Simulation summary

With B2GP-PLYP-D3(BJ)//ωB97X-D3(BJ), we obtain for the MoOI + O channel of gas-phase MoO2I dissociation (remark: not checked against measurements) a bond dissociation energy at 0 K of 6.53 eV. With B2GP-PLYP-D3(BJ)//ωB97X-D3(BJ), we obtain for the gas-phase dissociation SnCl(OH)2 → SnCl(OH) + OH (remark: not checked against measurements) a bond dissociation energy at 0 K of 1.68 eV. Calculations on the gas-phase dissociation HfF(NMe2) → HfF + NMe2 with B2GP-PLYP-D3(BJ)//ωB97X-D3(BJ) (remark: not checked against measurements) yield a bond dissociation energy at 0 K of 4.03 eV. With r²SCAN-D4//ωB97X-D3(BJ), we obtain for the AlI2 + H channel of gas-phase AlHI2 dissociation (remark: not checked against measurements) a bond dissociation energy at 0 K of 3.21 eV. With CCSD(T)//ωB97X-D3(BJ), we obtain for the gas-phase dissociation In(OH)3 → In(OH)2 + OH (remark: not checked against measurements) a bond dissociation energy at 0 K of 3.61 eV. Calculations on the gas-phase dissociation AlBr3(NHMe2) → AlBr2(NHMe2) + Br with ωB97M-V//ωB97X-D3(BJ) (remark: not checked against measurements) yield a bond dissociation energy at 0 K of 4.65 eV. Calculations on the GaCl(NH3) + Cl channel of gas-phase GaCl2(NH3) dissociation with ωB97M-V//ωB97X-D3(BJ) (remark: not checked against measurements) yield a bond dissociation energy at 0 K of 2.50 eV. With ωB97M-V//ωB97X-D3(BJ), we obtain for the gas-phase dissociation ZrCl2(OEt) → ZrCl2 + OEt (remark: not checked against measurements; a structure keeps a stray imaginary mode) a bond dissociation energy at 0 K of 5.23 eV.